(100) HfCu4Zn4 surface in I4/mmm, no. 139, d_slab = 12.6 Å by DFT-r2SCAN => electron work function 4.7 eV
(101) BeCu2I4 surface in I-42m, no. 121, d_slab = 15.8 Å by SG4 => calculated E_gap 2.4 eV